Computed values

compound	space group	method	Co–neighbour distance averaged over the 2 closest atoms [Å]
NiCo3Ca4O4	No. 69	DFT (PBEsol)	1.776
Cu2Au2Ni3CoN2	No. 69	r2SCAN meta-GGA	1.870